Computed values

* In-Ga-Zn oxide (amorphous, 5:1:3 metal atomic ratio), O atom (bonded to 2 In, 1 Ga and 1 Zn at 1.86 to 2.26 Å), quenched structure 1, no defects: LAK on r²SCAN geometries (remark: such values missed their lab check; a learned potential made the glass) ¹⁷O NMR quadrupolar coupling parameter C_Q 2.58 MHz
* an O vacancy near the interface of Hf0.5Zr0.5O2/SiO2 on Si(001), 3.7 Å into the amorphous Hf0.5Zr0.5O2 from interface 3, the second interface of SiO2 with Hf0.5Zr0.5O2, at a site bonded to 2 Hf + 1 Zr: TASK (remark: one site in one model; a metastable level in HSE06; not converged with the cell's size; the same calculation in HSE06 missed its lab check) defect level (+1/0) above E<sub>V</sub> of silicon 0.43 eV
* antipolar orthorhombic (Pbca) HfO2 with Ba on 3.12% of the cation sites and compensating vacancies on 1.56% of the O sites, clamped to the polar phase's (111) plane at -3% biaxial strain, in its own lowest orientation, one quasi-random Hf31BaO63 cell: LDA (remark: not checked against measurements) short lattice constant of the pseudocubic cell 4.908 Å, middle pseudocubic lattice parameter 4.985 Å, longest pseudocubic lattice constant 5.137 Å
* wurtzite CdS in P63mc, interstitial H: HSE06 shortest H–S separation, defect charge +1 1.34 Å
* the aqueous conversion of [Ga(H2P2O7)(H2O)4]⁺ (octahedral, singlet, ligand bound by 2 phosphoryl O, protonated at phosphoryl O ×2) to [Ga(H2P2O7)(H2O)5]⁺ (octahedral, singlet, ligand bound by 1 phosphoryl O, protonated at phosphoryl O ×2), balanced by liquid water; ligand, in any protonation state: pyrophosphate: r²SCAN-D4/SMD//B3LYP-D4 with no outer waters (remark: not checked against measurements) standard-state Gibbs free energy change (25 °C) 7.2 kJ mol⁻¹
* amorphous SiO<sub>2</sub> surface bearing 1.4 free OH groups per square nanometer, etch step (*O)2SiF2 + HF(g) + HF(g) → (*O)SiF3 + *OH + HF(g) (HF breaking the Si-O back bond, with a second HF as the proton's relay; once the site has reacted with 1 HF), Si site with initial bond lengths Si-F 1.58, 1.58 Å and Si-O 1.59, 1.60 Å, breaking the 1.60 Å bond, 1.45 nm² cell: transition-state theory on HSE06-D3(BJ)//r²SCAN+rVV10 with a CCSD(T) cluster correction (remark: r2SCAN+rVV10 missed its lab check on barriers; a lower adsorbed state, with the proton already passed, may exist; one patch of a glass that a learned potential made; one site of one small amorphous model; the surface is metastable, as it has a lower form) log10(k/s⁻¹) for barrier crossing from the adsorbed state at 25 °C -1.5, log10(k/s⁻¹) for barrier crossing from the adsorbed state at 250 °C 4.1, log10(k/s⁻¹) for barrier crossing from the adsorbed state at 600 °C 7.0
* Cr_W+V_S defect complex in free-standing 2H-WS<sub>2</sub> single layer: HSE06 (remark: a hybrid suits the metal reservoir poorly; a lower bound, as the guest's own compounds aren't counted; not checked against measurements) formation energy of the neutral defect under W-rich conditions, with μ_Cr referenced to bcc Cr 2.92 eV, formation energy of the neutral defect under S-rich conditions, with μ_Cr referenced to bcc Cr 1.55 eV
* B2 YRh in Pm-3m: r²SCAN + Boltzmann transport with electron-phonon scattering (remark: this method missed its lab check; may not be converged) resistivity due to electron-phonon scattering at 295 K 5.54 μΩ cm, carrier mean free path of the electrons at 295 K, as the ρλ product over the electron-phonon resistivity 26.5 nm
* polar orthorhombic (Pca21) ZrO<sub>2</sub> with Sr on 3.12% of the cation sites and compensating vacancies on 1.56% of the O sites, (111) layer under equibiaxial strain of -1%, one Zr<sub>31</sub>SrO<sub>63</sub> special quasi-random cell, domain-wall-free polarization reversal through the tetragonal phase: r2SCAN (remark: the same calculation in r2SCAN+rVV10 missed its lab check; real films switch at far lower fields) homogeneous-switching coercive field from the path's steepest slope, forward 8.4 MV/cm, E<sub>c</sub> (intrinsic, max. path slope, backward) 4.8 MV/cm
* clean Si(100)-p(2×2) with buckled dimers, N atom (bonded to 2 H and N, and to Si of the surface) of intact adsorbed N2H4, adsorbed at a surface density of 0.85 × 10¹⁴ per cm²: r²SCAN+rVV10 (remark: at best metastable, as a reacted form is lower) nitrogen–hydrogen bond length 1.02 Å, length of the N–N bond 1.46 Å, bond length between adsorbate N and surface Si 1.94 Å, height along the surface normal, measured from the adsorbate-free slab's topmost heavy atom 1.3 Å
* gaseous Si(NCO)3, name: tris(isocyanato)silicon: B2GP-PLYP-D3(BJ)//ωB97X-D3(BJ) (remark: not checked against measurements) VIE 8.63 eV, adiabatic ionization energy (AIE) 7.22 eV, EA_vert 1.83 eV, adiabatic electron affinity 2.82 eV, vertical detachment energy (VDE) of the anion 3.74 eV
* Al(CH<sub>3</sub>CH(CH<sub>2</sub>)CH<sub>3</sub>)Cl<sub>2</sub> fragment on the aluminum-terminated Al<sub>3</sub>Ta(110) surface: RPBE//rev-vdW-DF2 (remark: the same calculation in rev-vdW-DF2 missed its lab check on binding energies) G<sub>ads</sub> (harmonic), 10 Pa, 200 °C 0.45 eV, G<sub>ads</sub> (harmonic), 10 Pa, 300 °C 0.73 eV, G<sub>ads</sub> (harmonic), 10 Pa, 400 °C 1.01 eV